When tungsten on the gallium site with added hydrogen near the interface of a-HfO₂ on a-InGaZnO₄ (6.1 Å into the amorphous InGaZnO4 from interface 1) is calculated with r2SCAN meta-GGA (remark: one site in one model; includes a wider rearrangement of the stack; an unsure charge correction; not checked against measurements), the binding energy relative to interstitial H 5.8 Å into amorphous InGaZnO₄, bound positive, Fermi level at the amorphous InGaZnO₄ valence band edge is -0.24 eV, the E_bind (> 0 if bound) relative to interstitial H 5.8 Å into amorphous InGaZnO₄, E_F at mid-gap (a-InGaZnO₄) is -0.24 eV and the energy to release H to an interstitial site 5.8 Å into amorphous InGaZnO₄, Fermi level at the CBM of amorphous InGaZnO₄ is -0.24 eV.